Calculated properties

AgInSn(010) (Amm2), d_slab = 3.5 Å
functional: r²SCAN
remark: doubtful: it includes the strain energy of another functional's geometry
surface energy: 0.5 J/m²

ordered W0.5Mo0.5Si2 (Imma)
functional: SevenNet-0 (machine-learned potential)
shear modulus (Hill average): 59.60 GPa
Young's modulus (Hill average): 163.5 GPa

AuCuFe2Bi2 (P-4m2)
functional: GGA-PBE
formation energy: 0.3 eV per atom

cristobalite-type GeO2(001) (P41212), d_slab = 12.6 Å
functional: GGA-PBEsol
surface energy: 1.5 J/m²

TiBr2Cl2 (C2)
functional: PBE+D3(BJ)
remark: doubtful
hole mass (harmonic mean over directions): 1.765 m_e

ordered CdS0.4Se0.2Te0.4(11-20) (R3m), d_slab = 4.3 Å
functional: vdW-DF-C09
electron affinity: 3.4 eV

GaAl5P3As3 (P1), Sb atom occupying an As lattice site (site 2 of 3), 1/6 substitution
functional: GGA-PBE
substitution energy: 0.9 eV

BiSbTe3 (P21/m)
functional: PBE+D3(BJ)
lattice constant a: 7.496 Å
lattice constant b: 4.321 Å
lattice constant c: 10.46 Å
density: 7.191 g/cm³
mean distance to the nearest neighbour: 3.028 Å
β of the conventional cell: 103.4 °